{"formula": "ZrVN2", "sg": "P3m1", "xc": "PET-OMAD-S (machine-learned potential)", "Voigt–Reuss–Hill shear modulus [GPa]": 125.5, "Young's modulus (Voigt–Reuss–Hill average) [GPa]": 324.5, "elastic stiffness coefficient c11 [GPa]": 405.5, "elastic stiffness coefficient c12 [GPa]": 170.2, "elastic stiffness coefficient c13 [GPa]": 205.3, "elastic stiffness coefficient c33 [GPa]": 381.4}
{"formula": "GeSi8C", "sg": "Cm", "xc": "MACE-MPA-0 (machine-learned potential)", "Voigt–Reuss–Hill shear modulus [GPa]": 40.99, "Young's modulus (Voigt–Reuss–Hill average) [GPa]": 103.6, "Poisson's ratio (Voigt–Reuss–Hill average)": 0.263, "calculated Vickers hardness (empirical relation) [GPa]": 6.190}
{"formula": "CoPt₂Ni₃", "sg": "P3m1", "xc": "PET-OMat-S (machine-learned potential)", "Voigt–Reuss–Hill shear modulus [GPa]": 94.50, "Young's modulus (Voigt–Reuss–Hill average) [GPa]": 246.8, "elastic stiffness coefficient c11 [GPa]": 370.6, "elastic stiffness coefficient c12 [GPa]": 153.6, "elastic stiffness coefficient c13 [GPa]": 125.3, "elastic stiffness coefficient c33 [GPa]": 356.7}
{"formula": "Ag6AsPSe8", "sg": "Pm", "xc": "DFT-PBEsol", "Voigt–Reuss–Hill shear modulus [GPa]": 10.67, "Young's modulus (Voigt–Reuss–Hill average) [GPa]": 29.66, "highest Gamma-point phonon wavenumber of the calculated cell [cm^-1]": 388.4, "E_mix (ref. Ag₃PSe₄ and Ag₃AsSe₄, both Pmn21) [meV/atom]": 1.152, "Poisson's ratio (Voigt–Reuss–Hill average)": 0.390, "aggregate compressional wave velocity VP [km s⁻¹]": 3.124}
{"formula": "Mg2Hg2PbGe3As8", "sg": "C2", "xc": "PET-OMat-S (machine-learned potential)", "Voigt–Reuss–Hill shear modulus [GPa]": 22.02, "Young's modulus (Voigt–Reuss–Hill average) [GPa]": 57.21, "highest Gamma-point phonon wavenumber of the calculated cell [cm^-1]": 275.1, "E_mix (ref. MgHgPb₂As₄ and MgHgGe₂As₄, both I-4) [meV/atom]": 7.470, "Poisson's ratio (Voigt–Reuss–Hill average)": 0.299, "aggregate compressional wave velocity VP [km s⁻¹]": 3.696}
{"formula": "H₈N₂IBr", "sg": "P4mm", "xc": "r2SCAN+D3(BJ)", "Voigt–Reuss–Hill shear modulus [GPa]": 9.19, "Young's modulus (Voigt–Reuss–Hill average) [GPa]": 22.73, "E_mix (ref. H₄NI and H₄NBr, both P4/nmm) [meV/atom]": 4.697, "Poisson's ratio (Voigt–Reuss–Hill average)": 0.237}
{"formula": "SrCaPd₂P₂", "sg": "Pmm2", "xc": "MACE-MPA-0 (machine-learned potential)", "Voigt–Reuss–Hill shear modulus [GPa]": 32.45, "Young's modulus (Voigt–Reuss–Hill average) [GPa]": 85.01, "highest Gamma-point phonon wavenumber of the calculated cell [cm^-1]": 289.5, "Poisson's ratio (Voigt–Reuss–Hill average)": 0.310, "aggregate compressional wave velocity VP [km s⁻¹]": 4.724, "polycrystalline transverse sound velocity [km s⁻¹]": 2.480}
{"formula": "RhSnTe", "sg": "P2₁/c", "xc": "PET-OMAD-S+D3(BJ) (machine-learned potential)", "Voigt–Reuss–Hill shear modulus [GPa]": 54.34, "Young's modulus (Voigt–Reuss–Hill average) [GPa]": 140.1, "Poisson's ratio (Voigt–Reuss–Hill average)": 0.289, "aggregate compressional wave velocity VP [km s⁻¹]": 4.490, "polycrystalline transverse sound velocity [km s⁻¹]": 2.446, "elastic-constant Debye temperature TD [K]": 293.1}
{"formula": "CuAgBiO₃", "sg": "Pc", "xc": "DFT (r2SCAN)", "Voigt–Reuss–Hill shear modulus [GPa]": 27.87, "Young's modulus (Voigt–Reuss–Hill average) [GPa]": 74.69, "highest Gamma-point phonon wavenumber of the calculated cell [cm^-1]": 513.5, "Poisson's ratio (Voigt–Reuss–Hill average)": 0.340, "aggregate compressional wave velocity VP [km s⁻¹]": 3.698, "polycrystalline transverse sound velocity [km s⁻¹]": 1.822}
{"formula": "Cd4Te2SSe", "sg": "Cm", "xc": "Stillinger-Weber (force field)", "Voigt–Reuss–Hill shear modulus [GPa]": 25.12, "Young's modulus (Voigt–Reuss–Hill average) [GPa]": 64.20, "highest Gamma-point phonon wavenumber of the calculated cell [cm^-1]": 346.6, "E_mix (ref. Cd₄S₃Se and Cd₄Te₃Se, both Cm) [meV/atom]": 20.48, "Poisson's ratio (Voigt–Reuss–Hill average)": 0.278, "aggregate compressional wave velocity VP [km s⁻¹]": 3.797}
{"formula": "VRuAg₂", "sg": "P4/nmm", "xc": "PET-OMAD-S (machine-learned potential)", "Voigt–Reuss–Hill shear modulus [GPa]": 58.52, "Young's modulus (Voigt–Reuss–Hill average) [GPa]": 154.7, "elastic stiffness coefficient c11 [GPa]": 240.6, "elastic stiffness coefficient c12 [GPa]": 91.88, "elastic stiffness coefficient c13 [GPa]": 116.8, "elastic stiffness coefficient c33 [GPa]": 175.0}
{"formula": "Hg₄S₂SeTe", "sg": "Amm2", "xc": "Stillinger-Weber (force field)", "Voigt–Reuss–Hill shear modulus [GPa]": 18.96, "Young's modulus (Voigt–Reuss–Hill average) [GPa]": 51.07, "highest Gamma-point phonon wavenumber of the calculated cell [cm^-1]": 334.4, "Poisson's ratio (Voigt–Reuss–Hill average)": 0.347, "aggregate compressional wave velocity VP [km s⁻¹]": 3.177, "polycrystalline transverse sound velocity [km s⁻¹]": 1.538}